Simulation summary

formula; space group; case; functional; remark; result
wurtzite GaN; P63mc; In on Ga's site next to Mn on Ga's site, charge +2, spin 1, about C1 symmetry, nucleus: Ga with 4 N at 1.92 to 2.04 Å, 3.19 Å from the atom with the most spin; r2SCAN on HSE06 geometries; -; "nuclear quadrupole coupling constant (NQCC) of gallium-69 27.9 MHz; N↑ − N↓ in the atom's Voronoi cell 0.009 electrons"
cubic In2O3; -; Ga–N defect pair (GaIn–NO), charge +2, spin 1/2, on the In site with 6 O at a mean 2.19 Å, about C1 symmetry, nucleus: Ga with 4 O at 1.91 to 2.05 Å and 1 N at 1.92 Å, part of the defect, 1.92 Å from the atom with the most spin; HSE06; -; "nuclear quadrupole coupling constant (NQCC) of gallium-69 17.1 MHz; ηQ 0.89; N↑ − N↓ in the atom's Voronoi cell -0.001 electrons; s-orbital spin population in the atom's PAW sphere -0.005 electrons; site-projected net spin of p character (PAW sphere) -0.005 electrons; integrated d spin density inside the atomic PAW sphere 0.005 electrons"
beta-Ga2O3; -; Li–S defect pair (LiGa–SO), charge -1, spin 1/2, on the Ga site with 4 O at a mean 1.84 Å and the O site with 3 Ga at a mean 1.91 Å, about Cs symmetry, nucleus: Ga with 5 O at 1.94 to 2.13 Å and 1 S at 2.30 Å, 2.3 Å from the atom with the most spin, mean of 2 alike; r2SCAN on HSE06 geometries; this charge is never the stable one; "nuclear quadrupole coupling constant (NQCC) of gallium-69 -12.0 MHz; N↑ − N↓ in the atom's Voronoi cell -0.005 electrons"
MgO; Fm-3m; Ga–vacancy defect pair (GaMg–VMg), charge +2, spin 3/2, about C2v symmetry, nucleus: Ga with 6 O at 1.97 to 2.10 Å, part of the defect, 3.58 Å from the atom with the most spin; r2SCAN on HSE06 geometries; -; "nuclear quadrupole coupling constant (NQCC) of gallium-69 -6.01 MHz; N↑ − N↓ in the atom's Voronoi cell -0.001 electrons"
HfZrO4; Pc; C on O's site next to Ga on Hf's site, polar orthorhombic phase, Hf and Zr in alternate (001) planes, charge 0, spin 1/2, on the O site with 2 Hf and 1 Zr at a mean 2.11 Å, about C1 symmetry, nucleus: Ga with 3 O at 1.83 to 1.97 Å and 1 C at 1.90 Å, part of the defect, 1.9 Å from the atom with the most spin; r2SCAN on HSE06 geometries; this charge is never the stable one; "nuclear quadrupole coupling constant (NQCC) of gallium-69 -73.1 MHz; N↑ − N↓ in the atom's Voronoi cell 0.007 electrons"
wurtzite AlN; P63mc; Ga–Zn defect pair (GaAl–ZnAl), charge 0, spin 1/2, about Cs symmetry, nucleus: Ga with 4 N at 1.94 to 1.95 Å, part of the defect, 4.9 Å from the atom with the most spin; r2SCAN on HSE06 geometries; -; "nuclear quadrupole coupling constant (NQCC) of gallium-69 4.36 MHz; N↑ − N↓ in the atom's Voronoi cell 0.004 electrons"